Computed values

Crystal & Symmetry & Case & Functional & Remark & Result \\
\hline
InSe2 & - & neutral selenium-on-indium antisite defect in a sheet, 24-atom cell & DFT-HSE06 & - & theoretical widest gap near the Fermi level 0.705 eV; theoretical gap between filled and empty levels 0.000 eV \\
Au5Ag6Cu & Immm & - & EAM (force field) & - & lowest optical phonon at the zone centre (negative if imaginary) 49.28 cm⁻¹ \\
FeCoPd2(100) slab & I4/mmm & 5.6 Å film & DFT-HSE06 & doubtful: it includes the strain energy of another functional's geometry & surface energy 1.64 J/m2 \\
In5N3P2(11-20) slab & R3m & 7.5 Å film & DFT-PBEsol & - & electron affinity 4.65 eV \\
Sc5Sn3 & P63/mcm & neutral Sn vacancy, 32-atom cell & DFT-r2SCAN & - & density of states within about 0.4 eV of the Fermi level 0.779 states/eV per atom \\
GaAl3P2As2 & Amm2 & - & vdW-DF3-opt2 & - & hole mass (harmonic mean over directions) 0.244 m_e \\
Ta5Mo3 & Pmm2 & W substituting for Mo (next to 2 Mo and 6 Ta), 1 in 12 & TM & - & density of states within about 0.4 eV of the Fermi level 0.910 states/eV per atom \\
YSc7N8 & Pmmm & Al substituting for Sc (site 3 of 4), 1 in 14 & vdW-DF3-opt2 & doubtful: it includes the strain energy of another functional's geometry & substitution energy 2.57 eV \\
ScPtZn & Cmcm & neutral zinc interstitial, 36-atom cell, from the pure elements & DFT-PBEsol & - & defect formation energy 1.30 eV \\
CoCuSnBi & P3m1 & (11-20) surface, 4.1 Å film & BEEF-vdW & doubtful: it includes the strain energy of another functional's geometry & surface energy 0.66 J/m2 \\
IrPt3 & P4/nmm & (100) surface, 6.9 Å film & DFT-r2SCAN & - & work function 5.01 eV \\
Y2Sc3InN6 & C2 & arsenic-on-nitrogen substitution (site 1 of 3), 1 in 18 & DFT-PBEsol & - & theoretical widest gap near the Fermi level 0.337 eV; theoretical gap between filled and empty levels 0.337 eV \\
Ca5Pb3 & P63/mcm & - & DFT-PBEsol & - & energy of formation -0.57 eV/atom \\
CaPtNiGe2 & F222 & - & DFT-HSE06 & - & theoretical band gap 0.00 eV \\
TiNi4(110) slab & I4/m & 7.9 Å film & WC & - & density of states within about 0.2 eV of the Fermi level 1.042 states/eV per atom \\
Ti2MnFe(110) slab & P4/mmm & 8.3 Å film & DFT-r2SCAN & doubtful & net moment 0.60 μB/atom \\
GeSi3 & P-4m2 & neutral vacancy on the germanium sublattice (site 1 of 2), 48-atom cell, Si-rich & DFT-PBEsol & doubtful: a label or description may not fit the structure that was computed & defect formation energy 2.76 eV \\
Ti4Nb4Zn(100) slab & I4/mmm & 18.7 Å film & DFT-r2SCAN & - & work function 3.53 eV \\
tungsten diboride(10-11) slab & R-3m & 12.3 Å film & DFT-PBEsol & - & density of states within about 0.2 eV of the Fermi level 0.296 states/eV per atom \\
VMo2(001) slab & I4/mmm & 18.4 Å film & DFT-r2SCAN & - & surface energy 3.83 J/m2 \\
Nb3Ru4Ga & R-3m & neutral Nb vacancy (14-fold site), 32-atom cell & DFT-r2SCAN & - & largest shift of a host atom 0.109 Å \\
Hf2CrN3 & Immm & - & DFT-r2SCAN & - & lattice constant a 3.126 Å; lattice constant b 4.480 Å; lattice constant c 9.363 Å; density 11.42 g/cm³; mean distance to the nearest neighbour 2.172 Å; shortest distance between two atoms 2.170 Å \\
Ir3Rh5 & P4/mmm & - & DFT-r2SCAN & - & lattice constant a 2.696 Å; lattice constant c 15.30 Å; density 16.29 g/cm³; mean distance to the nearest neighbour 2.683 Å; shortest distance between two atoms 2.679 Å \\
Zr3Ta5C8 & Cm & neutral Zr vacancy (site 3 of 3), 48-atom cell & DFT-PBEsol & - & density of states within about 0.4 eV of the Fermi level 0.287 states/eV per atom \\